Computed values

Formula & Symmetry & Case & Theory & Result \\
\hline
SrLa$_2$O$_4$ & Cmce & (100) surface plane & r²SCAN & surface energy per unit area 0.45 J/m² \\
MgZn3Se4 & I-42m & - & G0W0@r²SCAN, before the exciton & theoretical G₀W₀ quasiparticle gap (excitonic effects neglected) 3.15 eV \\
Hf$_2$ZrSi$_2$ & P4/mbm & - & r²SCAN & volume 18.2 Å³ per atom \\
Ge$_3$MoO$_6$ & C2/c & - & HSE06 & theoretical energy band gap 2.78 eV \\
Sc$_2$MgSi$_2$ & P4/mbm & - & r²SCAN & volume 18.6 Å³ per atom \\
Zr$_8$Sn & Cmcm & pair: Sn Zr & a learned potential, in random cells that it relaxed and DFT didn't & MLIP ordering energy (MLIP-relaxed cells, no DFT relaxation) 32 meV/atom \\
Li$_4$Cr$_5$Ti$_3$O$_{16}$ & P2 & - & r²SCAN+U & formation energy from the elements -2.66 eV atom⁻¹ \\
Ni5Al6 & P-3m1 & - & r²SCAN & total magnetic moment per atom 0.00 μB per atom \\
brownmillerite-type dicalcium aluminate & - & - & r²SCAN, of the electrons alone, at long wavelengths & birefringence Δn 0.011; refr. index 1.791 \\
BiSbSe$_3$ & Pnma & (100) surface plane & r²SCAN+rVV10 & surface energy per unit area 0.23 J/m² \\
Tl$_3$AsSe$_4$ & Pnma & - & HSEsol & theoretical energy band gap 1.33 eV \\
Pt3Si2 & Cmcm & - & r²SCAN, from the Fermi surface & mean plasma frequency 5.57 eV \\